Within EV93, a (001) film of FeNi2 (about 9 Å thick, with Pt for the outermost Fe) is found to have a magnetic moment of 1.0 μB per atom. Within EV93, a Tl2SeCl2Br4(101) slab (space group I4/m, no. 87) (d_slab = 5.8 Å) is found to have an electron affinity of 4.1 eV. OsW3S4 (space group P-1, no. 2) was studied in HISS, where its volume equals 16 Å³ per atom. Within optB86b-vdW, the (10-10) surface of Mg2Y3In (space group P-3m1) (9.1 Å film) is found to have a work function of 3.5 eV. Within WC, NiPd4Co5 (space group P3m1, no. 156) is found to have a density of states within about 0.4 eV of the Fermi level of 1.079 states/eV per atom, a spin polarisation near the Fermi level of -66.94 % and a largest spin moment on one atom of 1.954 μB. Within DFT (LDA), the (010) surface of K2PdS2 (space group Cmc21) (17.2 Å film) is found to have an electron affinity of 3.2 eV. ZnCaAs (space group C2/m, no. 12) was studied in DFT (r2SCAN), where its formation energy equals -0.9 eV per atom. Within DFT (r2SCAN), a Pd3Sc2Y(110) slab (space group P4/mmm, no. 123) (d_slab = 9.4 Å) is found to have a work function of 3.4 eV. Within HSE06+D3(BJ), an atomically thin sheet of HfSbTe4 (space group C2/m, no. 12) (2-layer) is found to have a density of states within about 0.2 eV of the Fermi level of 0.321 states/eV per atom. Within DFT (r2SCAN), a (110) film of WIr2Ga (about 10 Å thick) is found to have a work function of 4.8 eV. Th2N2S (space group P-3m1, no. 164) was studied in r²SCAN+SOC, where its calculated band gap equals 1.7 eV. Within DFT (LDA), neutral copper at an interstitial site (Cu_{i}) in Si11C (space group P-4m2, no. 115) (48-site supercell) is found to have a density of states within about 0.4 eV of the Fermi level of 0.114 states/eV per atom. Ge substituting for Ga in perovskite YGaO3 (space group Pnma) (1 in 8) was studied in SevenNet-0 (machine-learned potential), where its substitution energy equals 1.3 eV. TaNb2W8 (space group C2/m) was studied in DFT-PBEsol, where its formation energy equals -0.1 eV per atom. ordered Ta0.75Nb0.25Ni4Al (space group P-43m, no. 215) was studied in PET-OMat-S (machine-learned potential), where its highest zone-centre vibration of the computed cell equals 421.3 cm⁻¹. Within DFT-PBEsol, nitrogen substituting for oxygen (NO) (site 1 of 7) in Ti2Al2GeO9 (space group C2/m, no. 12) (1 of 18 replaced) is found to have a substitution energy of 4.6 eV. The neutral oxygen self-interstitial (O_{i}) in TaFeBa2O6 (space group P4/mmm, no. 123) (30-site supercell) was studied in DFT (r2SCAN) (remark: not the ground state), where its density of states within about 0.4 eV of the Fermi level equals 0.126 states/eV per atom, its spin polarisation near the Fermi level equals -66.57 %, its net spin moment of the cell equals 14.28 μB and its largest spin moment on one atom equals 3.918 μB. The (010) surface of MoRhP (space group Pnma) (5.8 Å film) was studied in HISS (remark: doubtful: it includes the strain energy of another functional's geometry), where its surface energy equals 2.7 J/m². Within DFT (r2SCAN), half-Heusler BiPdHo is found to have a density of states within about 0.4 eV of the Fermi level of 1.643 states/eV per atom, a spin polarisation near the Fermi level of -77.34 % and a largest spin moment on one atom of 3.577 μB. Within DFT-PBEsol, titanium substituting for copper (TiCu) in CuCNS (space group P6_3mc, no. 186) (1 of 8 replaced) is found to have a net spin moment of the cell of 3.002 μB and a largest spin moment on one atom of 1.573 μB. A neutral C interstitial in Ta2VMoC2 (space group P3m1) (24-atom cell) was studied in DFT (r2SCAN), where its density of states within about 0.4 eV of the Fermi level equals 0.414 states/eV per atom. Within SevenNet-l3i5 (machine-learned potential), AlPd2Zr2Sb (space group I-42d, no. 122) is found to have a shear modulus (Hill average) of 36.28 GPa, a Young's modulus (Hill average) of 99.33 GPa, an elastic constant C11 of 175.3 GPa, an elastic constant C12 of 101.9 GPa, an elastic constant C13 of 101.1 GPa and an elastic constant C33 of 178.0 GPa. CsKPt2O4 (space group Amm2) was studied in optPBE-vdW, where its density of states within about 0.2 eV of the Fermi level equals 0.594 states/eV per atom. Within N12, Fe3MnTe4 (space group P-43m, no. 215) (remark: not the ground state) is found to have a magnetic moment of 0.7 μB per atom.